According to PBE, orthorhombic ScAlPb4Nb2O12 (Amm2, no. 38) has an Al–neighbour distance averaged over the 5 closest atoms of 1.964 angstrom.